Calculated properties

Compound  Space group  Method  Theoretical band gap [eV]
Sr2Ge2Si  P2_1/m  r2SCAN meta-GGA  0.0
NbN2  I4/mmm  r2SCAN meta-GGA  0.0
MgCdZnO3  Cc  r2SCAN meta-GGA  1.6
GaNbSbO5  C2/c  r2SCAN+rVV10  0.2
Al2(CN2)3  R-3c  HSE06 hybrid DFT  4.2
ScZrO3  R32  r2SCAN meta-GGA  0.0
Cr2(CO3)3  P-3c1  r2SCAN+U+rVV10  3.0
MgAg4  I4/m  r2SCAN+rVV10  0.0
Tl2MgSnTe4  I-42m  G0W0 with spin-orbit coupling  1.2
LiBa2Al(BF4)2F6  R3  r2SCAN meta-GGA  8.7
NbMnB2  Pnma  r2SCAN meta-GGA  0.0
CrO2  Pmmn  HSE06 hybrid DFT  1.0
SnMoO5  P-1  r2SCAN+rVV10  1.7
Mn2TiGa  Fm-3m  r2SCAN meta-GGA  0.0
Zr2Si7  C2/m  r2SCAN meta-GGA  0.0
Sr3Sc2O7  I4/mmm  HSE06 hybrid DFT  0.0
MoGeBi  P2/c  r2SCAN+rVV10  0.0
Y3Au2Ga9  Immm  r2SCAN meta-GGA  0.0
NaBrF2  R-3m  HSE06 hybrid DFT  3.1
LiScTe2  P-3m1  HSE06 hybrid DFT  1.2
AlSi4C4N  P3m1  HSE06 hybrid DFT  2.4
Cs2Cm2O5  C2/m  r2SCAN meta-GGA  0.0
Nb3N4  P6_3/m  r2SCAN meta-GGA  0.0
Pd6CuCd5  Immm  r2SCAN meta-GGA  0.0